DFT results

Calculations on Mn$_{3}$PSe$_{8}$ (R$\bar{3}$m, rhombohedral) with r2SCAN+rVV10 yield a Mn-projected mean phonon frequency of 227 1/cm, a P-projected mean phonon frequency of 261 1/cm and a Se-projected mean phonon frequency of 148 1/cm.
Calculations on Bi$_{4}$MgS$_{7}$ (Cm, monoclinic) with r2SCAN+rVV10 (remark: has imaginary modes) yield a frequency of the most unstable phonon mode of -13 1/cm, an ω$_{max}$ of 355 1/cm and a highest zone-centre LO frequency of 355 1/cm.
Calculations on SrGa$_{2}$Se$_{4}$ (Cccm, orthorhombic) with r²SCAN yield a fixed-lattice dE_CBM/dT at 300 K of -0.19 meV/K, a conduction band edge shift due to zero-point motion in a fixed cell of -42 meV and a fixed-lattice ΔE$_{CBM}$(300 K) of -81 meV.
Calculations on CaO$_{3}$ (Aea2, orthorhombic) with r²SCAN yield a highest infrared-active longitudinal optical mode frequency of 928 1/cm.
Calculations on electrons in Sr$_{2}$Mg$_{2}$P$_{3}$ (C2/m, monoclinic) with r2SCAN with spin–orbit coupling (remark: The undoped crystal's own electrons and holes change the coefficient by 10 μV/K or more up to 10¹⁹ per cm³ at 900 K, and the second set's often at heavier doping and lower temperature too. Those values hang on the gap, and on giving electrons and holes the same relaxation time. r2SCAN usually makes a gap too narrow. HSE06 gives these bands a gap of 1.10 eV) yield a thermopower at 900 K for a doping level of 1e+18 cm⁻³ of -206 uV/K, a thermopower at 900 K for a doping level of 1e+19 cm⁻³ of -409 uV/K, a thermopower at 900 K for a doping level of 1e+20 cm⁻³ of -234 uV/K and a thermopower at 900 K for a doping level of 1e+21 cm⁻³ of -64 uV/K.
With HSE06 with spin–orbit coupling, we obtain for electrons in Rh2O3(II)-type Ga$_{2}$O$_{3}$ a peak relaxation-time-normalized power factor at 300 K of 2.1 ×10¹⁰ W/(m K² s), a peak relaxation-time-normalized power factor at 600 K of 5.7 ×10¹⁰ W/(m K² s) and a peak relaxation-time-normalized power factor at 900 K of 10 ×10¹⁰ W/(m K² s).
With HSE06 with spin–orbit coupling, we obtain for holes in B-Ta2O5 (C2/c) a thermopower at 300 K for a doping level of 1e+18 cm⁻³ of 677 uV/K, a thermopower at 300 K for a doping level of 1e+19 cm⁻³ of 479 uV/K, a thermopower at 300 K for a doping level of 1e+20 cm⁻³ of 285 uV/K and a thermopower at 300 K for a doping level of 1e+21 cm⁻³ of 115 uV/K.
Calculations on PbZrO$_{3}$ (P2$_{1}$/c, monoclinic) with r²SCAN yield an rms vibrational amplitude of Pb in the a direction at 298 K of 0.105 Å, a square root of the b-axis mean-square displacement of Pb at 298 K of 0.091 Å, an rms vibrational amplitude of lead in the c direction at 298 K of 0.095 Å, an rms vibrational amplitude of Zr in the a direction at 298 K of 0.082 Å, a square root of the b-axis mean-square displacement of Zr at 298 K of 0.066 Å and an rms vibrational amplitude of zirconium in the c direction at 298 K of 0.071 Å.
Calculations on Sr6NiRu2O12 (C2/m) with r2SCAN+U yield a Sr root mean square displacement (1D RMSD) at 298 K of 0.081 Å, a Ni root mean square displacement (1D RMSD) at 298 K of 0.063 Å, a Ru root mean square displacement (1D RMSD) at 298 K of 0.055 Å and an O root mean square displacement (1D RMSD) at 298 K of 0.091 Å.
With r²SCAN, we obtain for Pr(SO$_{4}$)Cl (P2$_{1}$/c, monoclinic) an ω$_{max}$ of 1289 1/cm, a highest zone-centre LO frequency of 1286 1/cm, a mean phonon frequency of 432 1/cm, a Θ$_{D}$ from the first moment of the phonon DOS of 829 K, a largest frequency gap in the phonon band structure of 321 1/cm and a vibrational zero-point energy of 80.4 meV/atom.
Calculations on holes in Ga$_{2}$Te$_{3}$ (I4$_{1}$md, tetragonal) with HSE06 with spin–orbit coupling yield a (S²σ/τ)_max at T = 300 K subject to abs(S) ≥ 100 μV/K of 2.5 ×10¹⁰ W/(m K² s) and a (S²σ/τ)_max at T = 600 K subject to abs(S) ≥ 100 μV/K of 13 ×10¹⁰ W/(m K² s).
Calculations on SrCaTeSe (R3m, rhombohedral) with HSE06 yield a high-frequency dielectric constant of 5.22, a refractive index (RI) of 2.28, a double refraction of 0.005, a reflectivity below the band gap of 0.153 and an electronic polarizability volume of 17.4 Å³ per formula unit.